First-principles data

formula  symmetry  system  method  density of electronic states g(E) within roughly 0.4 eV on either side of the Fermi level [states/eV per atom]
orthorhombic Pd6TeS  Amm2  -  SOGGA  0.635
hexagonal Rh6YSi4  P-6m2  neutral V_{Rh} (4-fold site), 33 atoms per supercell  r²SCAN  0.350